Crystal; Space group; System; Method; Vacuum work function [eV]
tetragonal Zr2Mn2CGe2; I4/mmm, tetragonal; (1 0 0) facet, 3.8 Å film; HSE03; 3.7
tetragonal IrHf4As; P4/mcc, tetragonal; (1 0 1) facet, 4.2 Å film; r2SCAN+rVV10; 3.9